| Formula | Symmetry | System | Theory | Remark | Result |
|---|---|---|---|---|---|
| the gas-phase dissociative electron attachment e⁻ + GeF(NH2)2 → Ge(NH2)2 + F⁻ | - | - | PBE0-D3(BJ)//ωB97X-D3(BJ) | not checked against measurements | thermochemical threshold energy at 0 K 0.05 eV |
| MgSiO<sub>3</sub> with an amorphous structure | - | reaction Si-O + H2O → Si-OH + H-O of one molecule with one Si-O bond, attack on Si with 4 O ligands, at one bond of length 1.6 Å selected for a low TS, leaving O attached to 1 Si and 3 Mg at 116°, 118° and 139° relative to the bond | PBE0-D3(BJ) on r2SCAN+rVV10 geometries | not checked against measurements; a learned potential made the glass; other bonds change too; the search is unsure in glasses with a metal; counted from a lower form of the glass | energy of the molecule beside the bond before it reacts (relative to the free gas and the empty glass) -1.18 eV |
| gas-phase oxidative-addition reaction [Rh(acac)(CO)] + NH<sub>3</sub> → [RhH(acac)(NH<sub>2</sub>)(CO)] | - | acac: acetylacetonate | ωB97M-V//ωB97X-D3(BJ) | - | Eckart tunneling factor at the highest transition state (100 °C) 1.6; Eckart tunneling factor at the highest transition state (200 °C) 1.3; Eckart tunneling factor at the highest transition state (300 °C) 1.2; Eckart tunneling factor at the highest transition state (400 °C) 1.2 |
| the gas-phase dissociation CHF2⁺ → CF2 + H⁺ | - | - | ωB97M-V//ωB97X-D3(BJ) | not checked against measurements | dissociation energy at 0 K 7.47 eV |
| a free-standing (001) film of 6 cation layers cut from polar orthorhombic (Pca21) Hf0.5Zr0.5O2 | - | polar axis c, Hf and Zr in alternate planes, bare, faces named by its polarization as cut | r2SCAN+rVV10 | not checked against measurements; the film left that phase as it relaxed, and what it became depends on the search | mean bond length of O bound to 2 cations (at the polarization's negative face) 2.03 Å; mean Bader charge of O bound to 2 cations (at the polarization's negative face) -1.28 e; mean bond length of O bound to 3 cations (at the polarization's negative face) 2.06 Å; mean Bader charge of O bound to 3 cations (at the polarization's negative face) -1.29 e; mean bond length of O bound to 4 cations (at the polarization's negative face) 2.24 Å; mean Bader charge of O bound to 4 cations (at the polarization's negative face) -1.36 e |
| B2 PdCu | Pm-3m, no. 221 | r2SCAN-optimized geometry | r2SCAN with spin–orbit coupling | - | ballistic conductance per area (across the (001) plane) 0.805 ×10¹⁵ S/m²; ballistic conductance per area (across the (110) plane) 0.703 ×10¹⁵ S/m²; ballistic conductance per area (across the (111) plane) 0.740 ×10¹⁵ S/m² |
| lone Mo adatom on the Ru-alloyed W(110) surface, with Ru in 25% of top-layer sites | - | - | r2SCAN+rVV10 | not checked against measurements; the added element's arrangement is assumed | hopping diffusion barrier in the easiest direction 1.019 eV |
| OH-terminated a-MoO<sub>3</sub> (4.1 OH/nm²) as a model for molybdenum native oxide | - | reaction O-[C3H9Si]* + Hf(NMe2)4 → O-Hf(NMe2)3* + [C3H9Si]NMe2 (Hf(NMe2)4 = tetrakis(dimethylamido)hafnium) at a full inhibitor layer of (dimethylamino)trimethylsilane (bound by SiMe3(NMe2) + H* → SiC3H9* + C2H7N; 2.7 per nm²), 1.46 nm² of surface per supercell | optB88-vdW//r2SCAN+rVV10 | not checked against measurements; its electronic state is in doubt; one patch of a glass that a learned potential made | reaction energy (from the separated reactants to the separated products) -0.84 eV |
| monoclinic ZrO<sub>2</sub> | P2<sub>1</sub>/c, no. 14 | Si incorporated on the Zr sublattice (Si<sub>Zr</sub>), charge +1, spin 1/2, about C1 symmetry, nucleus: Zr with 7 O at 2.03 to 2.29 Å, 2.12 Å from the atom with the most spin | PBEsol on HSE06 geometries | the isotropic part is numerically unsure by about 3 MHz; the isotropic part lacks core polarization | isotropic ⁹¹Zr hyperfine coupling a 8.64 MHz |
| Si(111) terminated with one H per outermost Si atom | - | etch step (*Si)SiBr3 + Br(g) → *Si• + SiBr4(g) (Br• breaking the last Si-Si back bond), periodic surface cell, 1.15 nm² in area | r2SCAN+rVV10 | not checked against measurements; its electronic state is in doubt; without the halogen atom's spin-orbit coupling | reaction energy (from the separated reactants to the adsorbed products, before desorption) -1.31 eV |
| amorphous InGaZnO4 of low density (5.24 g/cm³) | - | O atom (bonded to 2 Ga and 1 Zn; 3.38 Å from the defect) at interstitial H (charge -1; as H on metal; nearest metals In at 1.7 Å, Ga at 3.1 Å, Ga at 3.5 Å, Zn at 3.7 Å and Ga at 3.7 Å) | LAK on r2SCAN geometries | such values missed their lab check; a learned potential made the glass; usually not the lowest form at this charge | quadrupole coupling C_Q of ¹⁷O 4.24 MHz |
| polar orthorhombic (Pca21) ZrO2 with Te on 3.12% of the cation sites | - | stress-free, one quasi-random Zr31TeO64 cell, uniform polarization reversal through the tetragonal structure | DFT (LDA) | the same calculation in r2SCAN+rVV10 missed its lab check; real films switch at far lower fields | intrinsic coercive field from the path's steepest slope (forward) 13.2 MV/cm; intrinsic coercive field from the path's steepest slope (backward) 13.0 MV/cm |
| copper atom replacing sulfur in a free-standing 2H-MoS<sub>2</sub> monolayer | - | - | rev-vdW-DF2 | such values missed their lab check | transition level above valence band (+1/0) 0.55 eV; transition level below conduction band (+1/0) 1.18 eV; transition level relative to the vacuum level (+1/0) -5.61 eV; transition level above valence band (0/-1) 1.53 eV; transition level below conduction band (0/-1) 0.19 eV; transition level relative to the vacuum level (0/-1) -4.63 eV |
| cubic BAs | F-43m, no. 216 | Co incorporated on the B sublattice (Co<sub>B</sub>), defect charge -1, spin moment 3 μ<sub>B</sub>, concentration 1·10²⁰ cm⁻³, neglecting scattering by free electrons and holes | PBEsol (partly with r2SCAN force constants) + T-matrix and Boltzmann transport | the same calculation in r2SCAN missed its lab check on dopants that give free carriers; leaves out scattering by the defect's spin or reorientation; from a small supercell, whose images affect the defect strongly | lattice thermal conductivity at 300 K (with only the defect's mass change) 302 W/(m K); lattice thermal conductivity at 300 K (with only the defect's force-constant change) 203 W/(m K) |
| gaseous In(NCO)2⁺ | - | singlet, cation of: bis(isocyanato)indium | ωB97X-D3(BJ) | - | Hirshfeld charge on the In atom 1.19 e; Hirshfeld charge on each isocyanato ligand -0.10 e |
| the reaction Pt(CH3)2* + H* → Pt(CH3)* + CH4* on Si-terminated PtSi(011) (axes b < a < c) | - | - | harmonic transition-state theory on RPBE//rev-vdW-DF2 | a pose with a barely broken bond is lower; a much lower path may exist | log10 of the forward rate constant in s⁻¹ (200 °C, per site at unit coverages) -1.1; log10 of the forward rate constant in s⁻¹ (300 °C, per site at unit coverages) 1.4; log10 of the forward rate constant in s⁻¹ (400 °C, per site at unit coverages) 3.1 |
| amorphous SiO<sub>2</sub> surface carrying 4.1 × 10¹⁴ OH/cm² | - | band of the Si-O stretch of OH bonded to Si (mixed with the motion of the slab's own bonds; the lower in wavenumber of 2 such; one mode per cell) at the reacting site before the step O-H* + SiPh(OMe)3 → O-SiPh(OMe)2* + MeOH, computational cell 1.5 nm² in area | DFT-PBEsol | not checked against measurements; one small patch, and a learned potential made the glass; less sure, as it couples to atoms that were held | infrared intensity (per cell, field normal to the surface) 6.9 km/mol |
| reaction Ru(C2H5)Cp(CO)2* → Ru(cyclo[CCHCHCHCH])(C2H5)(CO)2* + H* on Ru(0001) precovered with 3.1 C2H5 per nm² | - | slab area 1.59 × 10⁻¹⁴ cm² per cell | RPBE//rev-vdW-DF2 | the reactant is unbound in this method, so this means little | activation barrier from the adsorbed reactant 0.94 eV |
| isolated Y⁰–Hf⁰ atom pair | - | pair energy minus the sum of the isolated-atom energies, lowest state found | scalar-relativistic MP2 | not checked against measurements; lacks spin-orbit coupling, which matters here; far from CCSD(T), as second order isn't enough | interaction energy (1.6 Å apart) 14.12 eV |
| OH⁻-mediated Si–N bond breaking in the Si(NH2)3-NHSi(OH)3 cluster model of silicon nitride in water | - | with 3 extra explicit water molecules and 1 M etchant, via an associative route | PBE0-D3(BJ)/SMD//B3LYP-D4 | this method missed its lab check; ωB97M-V's Si-N barriers are far below those from measured etch rates | Gibbs energy barrier at 25 °C (largest rise from the reactants or any minimum reached first) 50.9 kJ/mol; log10 of the Eyring rate per bond in s⁻¹ (25 °C, 1 mol/L of etchant) 3.9 |
| cleavage of the Si–N bond of the silicon nitride cluster model Si(NHSiH<sub>3</sub>)<sub>3</sub>-NH<sub>2</sub> by HF in aqueous solution | - | with 3 extra explicit water molecules and 1 M etchant, via an associative route | PBE0-D3(BJ)/SMD//B3LYP-D4 | this method missed its lab check; the change with temperature is unreliable; ωB97M-V's Si-N barriers are far below those from measured etch rates | log10 of the Eyring rate per bond in s⁻¹ (80 °C, 1 mol/L of etchant) 8.0 |
| CH<sub>3</sub>NC adsorbate on the Al/Ir-terminated IrAl(110) facet | - | - | rev-vdW-DF2 | this method missed its lab check | formation energy (against CH4(g), NH3(g) and H2(g)) 2.14 eV |
| amorphous Si<sub>3</sub>N<sub>4</sub> with surface densities of 4.3 NH<sub>2</sub> and 4.3 NH per nm² | - | ethanol adsorbed, 1.16 nm² of surface per supercell | transition-state theory on HSE06-D3(BJ)//r2SCAN+rVV10 | not checked against measurements; one patch of a glass that a learned potential made; the slab has a lower form | Arrhenius activation energy of molecular desorption (250 °C) 0.77 eV; log10 of the rate constant of molecular desorption in s⁻¹ (150 °C) 7.4; log10 of the rate constant of molecular desorption in s⁻¹ (250 °C) 9.1; log10 of the rate constant of molecular desorption in s⁻¹ (350 °C) 10.3; log10 of the rate constant of molecular desorption in s⁻¹ (450 °C) 11.2 |
| gas-phase reaction TiCl3(NSi2H6) → TiCl3 + NSi2H6 | - | NSi2H6: disilylamido | r2SCAN-D4//PBE0-D3(BJ) | not checked against measurements | bond dissociation enthalpy at 298 K 370.4 kJ/mol |